Crystal, Space group, Functional, Result
CsHgAsS₃, "P2₁/c, #14", r2SCAN+rVV10, "Cs rms displacement from equilibrium along a, ⟨u_a²⟩^(1/2), at 298 K 0.159 Å; rms displacement u_rms of Cs along [010] at T = 298 K 0.198 Å; root-mean-square displacement of cesium along the c axis at 298 K 0.166 Å; Hg rms displacement from equilibrium along a, ⟨u_a²⟩^(1/2), at 298 K 0.156 Å; rms displacement u_rms of Hg along [010] at T = 298 K 0.148 Å; root-mean-square displacement of mercury along the c axis at 298 K 0.166 Å"
NiAs-type RhTe, -, r2SCAN, "root-mean-square displacement of rhodium along the c axis at 298 K 0.083 Å; root mean square atomic displacement (Rh, ⊥ c, 298 K) 0.105 Å; root-mean-square displacement of tellurium along the c axis at 298 K 0.090 Å; root mean square atomic displacement (Te, ⊥ c, 298 K) 0.078 Å"
MnCo₂Al₃, "P4/mmm, #123", r2SCAN, "root-mean-square displacement of manganese along the c axis at 298 K 0.059 Å; root mean square atomic displacement (Mn, ⊥ c, 298 K) 0.067 Å; root-mean-square displacement of cobalt along the c axis at 298 K 0.063 Å; root mean square atomic displacement (Co, ⊥ c, 298 K) 0.060 Å; root-mean-square displacement of aluminum along the c axis at 298 K 0.064 Å; root mean square atomic displacement (Al, ⊥ c, 298 K) 0.065 Å"
RuAsTe, "P2₁/c, #14", r2SCAN, "Ru rms displacement from equilibrium along a, ⟨u_a²⟩^(1/2), at 298 K 0.054 Å; rms displacement u_rms of Ru along [010] at T = 298 K 0.053 Å; root-mean-square displacement of ruthenium along the c axis at 298 K 0.053 Å; As rms displacement from equilibrium along a, ⟨u_a²⟩^(1/2), at 298 K 0.062 Å; rms displacement u_rms of As along [010] at T = 298 K 0.061 Å; root-mean-square displacement of arsenic along the c axis at 298 K 0.061 Å"
MgIn6WO12, P-1, r2SCAN+U, "W rms displacement from equilibrium along a, ⟨u_a²⟩^(1/2), at 298 K 0.061 Å; rms displacement u_rms of W along [010] at T = 298 K 0.059 Å; root-mean-square displacement of tungsten along the c axis at 298 K 0.056 Å; O rms displacement from equilibrium along a, ⟨u_a²⟩^(1/2), at 298 K 0.078 Å; rms displacement u_rms of O along [010] at T = 298 K 0.077 Å; root-mean-square displacement of oxygen along the c axis at 298 K 0.077 Å"
La₂ZrSe₅, "Pnma, #62", r2SCAN+rVV10, "Se rms displacement from equilibrium along a, ⟨u_a²⟩^(1/2), at 298 K 0.098 Å; rms displacement u_rms of Se along [010] at T = 298 K 0.085 Å; root-mean-square displacement of selenium along the c axis at 298 K 0.087 Å"
BaSrNI, "R3̄m, #166", r2SCAN+rVV10, "root-mean-square displacement of barium along the c axis at 298 K 0.097 Å; root mean square atomic displacement (Ba, ⊥ c, 298 K) 0.105 Å; root-mean-square displacement of strontium along the c axis at 298 K 0.097 Å; root mean square atomic displacement (Sr, ⊥ c, 298 K) 0.102 Å; root-mean-square displacement of nitrogen along the c axis at 298 K 0.119 Å; root mean square atomic displacement (N, ⊥ c, 298 K) 0.114 Å"
Sr₂ZnSbP, "P2₁/m, #11", r2SCAN+rVV10, "Sb rms displacement from equilibrium along a, ⟨u_a²⟩^(1/2), at 298 K 0.114 Å; rms displacement u_rms of Sb along [010] at T = 298 K 0.092 Å; root-mean-square displacement of antimony along the c axis at 298 K 0.120 Å; P rms displacement from equilibrium along a, ⟨u_a²⟩^(1/2), at 298 K 0.105 Å; rms displacement u_rms of P along [010] at T = 298 K 0.098 Å; root-mean-square displacement of phosphorus along the c axis at 298 K 0.111 Å"
TiTaC₂, "P4/mmm, #123", r2SCAN, "root-mean-square displacement of titanium along the c axis at 298 K 0.052 Å; root mean square atomic displacement (Ti, ⊥ c, 298 K) 0.057 Å; root-mean-square displacement of tantalum along the c axis at 298 K 0.049 Å; root mean square atomic displacement (Ta, ⊥ c, 298 K) 0.050 Å; root-mean-square displacement of carbon along the c axis at 298 K 0.056 Å; root mean square atomic displacement (C, ⊥ c, 298 K) 0.059 Å"
TiOCl, "Pmmn, #59", r2SCAN+U+rVV10, "Ti rms displacement from equilibrium along a, ⟨u_a²⟩^(1/2), at 298 K 0.081 Å; rms displacement u_rms of Ti along [010] at T = 298 K 0.066 Å; root-mean-square displacement of titanium along the c axis at 298 K 0.097 Å; O rms displacement from equilibrium along a, ⟨u_a²⟩^(1/2), at 298 K 0.088 Å; rms displacement u_rms of O along [010] at T = 298 K 0.064 Å; root-mean-square displacement of oxygen along the c axis at 298 K 0.109 Å"
SrLa₂SnO₆, "R3̄, #148", r2SCAN, "root-mean-square displacement of strontium along the c axis at 298 K 0.091 Å; root mean square atomic displacement (Sr, ⊥ c, 298 K) 0.073 Å; root-mean-square displacement of lanthanum along the c axis at 298 K 0.094 Å; root mean square atomic displacement (La, ⊥ c, 298 K) 0.079 Å; root-mean-square displacement of tin along the c axis at 298 K 0.069 Å; root mean square atomic displacement (Sn, ⊥ c, 298 K) 0.063 Å"
Ba₃Mn₂O₈, "R3̄m, #166", r2SCAN+U, "root-mean-square displacement of barium along the c axis at 298 K 0.083 Å; root mean square atomic displacement (Ba, ⊥ c, 298 K) 0.111 Å; root-mean-square displacement of manganese along the c axis at 298 K 0.078 Å; root mean square atomic displacement (Mn, ⊥ c, 298 K) 0.080 Å; root-mean-square displacement of oxygen along the c axis at 298 K 0.107 Å; root mean square atomic displacement (O, ⊥ c, 298 K) 0.130 Å"
BaInP, "Pnma, #62", r2SCAN+rVV10, "Ba rms displacement from equilibrium along a, ⟨u_a²⟩^(1/2), at 298 K 0.101 Å; rms displacement u_rms of Ba along [010] at T = 298 K 0.103 Å; root-mean-square displacement of barium along the c axis at 298 K 0.105 Å; In rms displacement from equilibrium along a, ⟨u_a²⟩^(1/2), at 298 K 0.103 Å; rms displacement u_rms of In along [010] at T = 298 K 0.102 Å; root-mean-square displacement of indium along the c axis at 298 K 0.094 Å"
C₆H₄HgN₄S₂, "C2/c, #15", r2SCAN+rVV10, "N rms displacement from equilibrium along a, ⟨u_a²⟩^(1/2), at 298 K 0.189 Å; rms displacement u_rms of N along [010] at T = 298 K 0.163 Å; root-mean-square displacement of nitrogen along the c axis at 298 K 0.169 Å; H rms displacement from equilibrium along a, ⟨u_a²⟩^(1/2), at 298 K 0.297 Å; rms displacement u_rms of H along [010] at T = 298 K 0.219 Å; root-mean-square displacement of hydrogen along the c axis at 298 K 0.231 Å"
LuWO4Cl, P-1, r2SCAN, "O rms displacement from equilibrium along a, ⟨u_a²⟩^(1/2), at 298 K 0.114 Å; rms displacement u_rms of O along [010] at T = 298 K 0.108 Å; root-mean-square displacement of oxygen along the c axis at 298 K 0.118 Å; Cl rms displacement from equilibrium along a, ⟨u_a²⟩^(1/2), at 298 K 0.115 Å; rms displacement u_rms of Cl along [010] at T = 298 K 0.123 Å; root-mean-square displacement of chlorine along the c axis at 298 K 0.105 Å"
Bi2CoMnO6, C2/c, r2SCAN+U, "Bi rms displacement from equilibrium along a, ⟨u_a²⟩^(1/2), at 298 K 0.080 Å; rms displacement u_rms of Bi along [010] at T = 298 K 0.078 Å; root-mean-square displacement of bismuth along the c axis at 298 K 0.077 Å; Co rms displacement from equilibrium along a, ⟨u_a²⟩^(1/2), at 298 K 0.070 Å; rms displacement u_rms of Co along [010] at T = 298 K 0.072 Å; root-mean-square displacement of cobalt along the c axis at 298 K 0.071 Å"
K₂VAs₂, "Ibam, #72", r2SCAN+rVV10, "As rms displacement from equilibrium along a, ⟨u_a²⟩^(1/2), at 298 K 0.145 Å; rms displacement u_rms of As along [010] at T = 298 K 0.138 Å; root-mean-square displacement of arsenic along the c axis at 298 K 0.113 Å"
Rb₂Ni₃S₄, "Fmmm, #69", r2SCAN, "S rms displacement from equilibrium along a, ⟨u_a²⟩^(1/2), at 298 K 0.114 Å; rms displacement u_rms of S along [010] at T = 298 K 0.114 Å; root-mean-square displacement of sulfur along the c axis at 298 K 0.128 Å"
Rb₆I₅, "C2/m, #12", r2SCAN+rVV10, "Rb rms displacement from equilibrium along a, ⟨u_a²⟩^(1/2), at 298 K 0.214 Å; rms displacement u_rms of Rb along [010] at T = 298 K 0.214 Å; root-mean-square displacement of rubidium along the c axis at 298 K 0.220 Å; I rms displacement from equilibrium along a, ⟨u_a²⟩^(1/2), at 298 K 0.205 Å; rms displacement u_rms of I along [010] at T = 298 K 0.205 Å; root-mean-square displacement of iodine along the c axis at 298 K 0.211 Å"
Ca₃MgO₄, "Cmmm, #65", r2SCAN, "Ca rms displacement from equilibrium along a, ⟨u_a²⟩^(1/2), at 298 K 0.068 Å; rms displacement u_rms of Ca along [010] at T = 298 K 0.068 Å; root-mean-square displacement of calcium along the c axis at 298 K 0.067 Å; Mg rms displacement from equilibrium along a, ⟨u_a²⟩^(1/2), at 298 K 0.088 Å; rms displacement u_rms of Mg along [010] at T = 298 K 0.088 Å; root-mean-square displacement of magnesium along the c axis at 298 K 0.100 Å"
MgFe(CO₃)₂, "P1̄, #2", r2SCAN+U, "C rms displacement from equilibrium along a, ⟨u_a²⟩^(1/2), at 298 K 0.071 Å; rms displacement u_rms of C along [010] at T = 298 K 0.071 Å; root-mean-square displacement of carbon along the c axis at 298 K 0.076 Å; O rms displacement from equilibrium along a, ⟨u_a²⟩^(1/2), at 298 K 0.079 Å; rms displacement u_rms of O along [010] at T = 298 K 0.079 Å; root-mean-square displacement of oxygen along the c axis at 298 K 0.093 Å"
Hf2Al, I4/mcm, r2SCAN, "root-mean-square displacement of hafnium along the c axis at 298 K 0.078 Å; root mean square atomic displacement (Hf, ⊥ c, 298 K) 0.073 Å; root-mean-square displacement of aluminum along the c axis at 298 K 0.068 Å; root mean square atomic displacement (Al, ⊥ c, 298 K) 0.078 Å"
dravite tourmaline NaMg₃Al₆Si₆O₁₈(BO₃)₃(OH)₄, -, r2SCAN, "root-mean-square displacement of oxygen along the c axis at 298 K 0.075 Å; root mean square atomic displacement (O, ⊥ c, 298 K) 0.075 Å"
TaO(AsO₄), "P4/n, #85", r2SCAN, "root-mean-square displacement of tantalum along the c axis at 298 K 0.056 Å; root mean square atomic displacement (Ta, ⊥ c, 298 K) 0.062 Å; root-mean-square displacement of arsenic along the c axis at 298 K 0.075 Å; root mean square atomic displacement (As, ⊥ c, 298 K) 0.062 Å; root-mean-square displacement of oxygen along the c axis at 298 K 0.091 Å; root mean square atomic displacement (O, ⊥ c, 298 K) 0.090 Å"